DFT results

amorphous SiO2 (OSiMe3: 2.1 nm⁻², OH: 2.1 nm⁻²), C atom (in C4H8O; bonded to 2 H and 2 C; one of 2 alike) of reacted butanal (turned into C5H11O (with CH3 from the slab, on Si)), coverage = 0.69/nm2; PBEsol ΔSCF on r2SCAN+rVV10 geometries (remark: its lab check passed, but had no case like this; one small patch, and a learned potential made the glass; the surface is metastable, as it has a lower form; other products may be lower); C 1s BE (vs. E_vac of the adsorbate-free surface, one-point calibration to experiment): 289.31 eV